Simulation summary

formula; system; functional; remark; result
amorphous indium gallium oxide (3:1 In:Ga) with one O replaced by N; on a host O site, original nearest neighbours Ga (1.89 Å), Ga (1.98 Å), In (2.15 Å) and In (2.45 Å); HISS; "a learned potential made the glass; not checked against measurements, and a related check on crystals missed; one site in one model"; "transition level below conduction band (+1/-1) 0.72 eV; transition level above valence band (+1/-1) 2.50 eV"
O interstitial in low-density amorphous InGaZnO₄ (5.24 g/cm³); at a site where it rests at charge 0 as a peroxide ion, with O bonded to Ga at 1.91 Å, Ga at 1.95 Å, and O bonded to In at 2.17 Å; HSE; "a learned potential made the glass; not checked against measurements, and a related check on crystals missed; the RPA puts such levels lower in energy; one site in one model"; transition level below conduction band (0/-2) 0.97 eV